- W2HfTiSi2Ge6 in C2: r2SCAN average distance from Ti to its 14 nearest neighbors 2.918 Å, average distance from Hf to its 14 nearest neighbors 2.944 Å
- hafnium titanium palladium antimonide Hf4Ti2PdSb in Pm: r2SCAN average distance from Ti to its 14 nearest neighbors 3.118 Å, average distance from Hf to its 14 nearest neighbors 3.124 Å